Q: What does HSE06 + one-dimensional multiphonon theory give for Mg_Si-Si_N in β-silicon nitride (3-fold Si-coordinated N site, mean distance 1.74 Å, total magnetic moment 0 μB for q = -1 and 1 μB for q = -2, metastable configuration for q = -1) (remark: from an extrapolated curve; depends on where the coupling is taken; such values missed their lab check badly, and real capture can be far faster)?
A: The direct NMP electron capture cross section, 300 K, charge state -1 is 2.2e-18 cm², the direct NMP electron capture cross section, 150 K, charge state -1 is 3e-19 cm², the direct NMP electron capture cross section, 450 K, charge state -1 is 5.5e-18 cm², the electron trapping coefficient at 300 K via direct multiphonon emission, trap charge state -1 prior to capture is 3e-11 cm³/s and the E_σ for electron capture near 300 K, initial charge state q = -1 is 0.06 eV.

Task: estimate the PBEsol ΔSCF on r2SCAN+rVV10 geometries result for an Al atom (bonded to 3 N, and to O of the surface) of intact adsorbed Al(NMe2)3 on amorphous HfO2 surface at a coverage of 6.7 OH per nm² (at a coverage of 0.84/nm²) (remark: its lab check passed, but had no case like this; one small patch, and a learned potential made the glass; its calibration, in a metal, may not carry over; at best metastable, as a reacted form is lower).
Answer: Al 2p3/2 core-level binding energy (CLBE, from the surface's pre-adsorption vacuum level, aligned to one measured peak) 77.92 eV

Task: estimate the harmonic transition-state theory on rev-vdW-DF2 result for the reaction Si2H6* → 2 SiH3* on Ru/Si-terminated CsCl-type RuSi(110) precovered with 6.2 CO per nm² (surface cell area 0.97 nm²) (remark: this method missed its lab check on clean surfaces' barriers).
Answer: 300 °C reverse rate constant per site at unit coverages, log10(k/s⁻¹) -6.8 and common logarithm of the reaction probability per surface collision from the gas phase at 300 °C, layer blocking not included -5.4

Task: estimate the r²SCAN result for C_Al-Mg_Al in alpha-aluminium oxide in No. 167 (minimum-energy configuration at every charge state) (remark: not checked against measurements).
Answer: P_min (q = 0), lowest principal value of the elastic dipole tensor P_ij (P > 0 for expansion) 4.3 eV, intermediate eigenvalue of the elastic dipole tensor in charge state 0 (positive for lattice expansion) 6.1 eV and largest eigenvalue of the defect force-dipole tensor at charge 0 (positive when the defect expands the lattice) 14.2 eV